{"formula": "LiSbS2", "sg": "C2/c, no. 15", "xc": "HSE06 with spin–orbit coupling", "thermopower S (undoped, best-conducting direction, 600 K) [uV/K]": -100, "thermopower S (undoped, best-conducting direction, 900 K) [uV/K]": -114, "600 K undoped thermopower along the axis of second-highest σ [uV/K]": -110, "900 K undoped thermopower along the axis of second-highest σ [uV/K]": -142, "undoped Seebeck coefficient along the third-best conducting direction at 600 K [uV/K]": 695, "undoped Seebeck coefficient along the third-best conducting direction at 900 K [uV/K]": 497}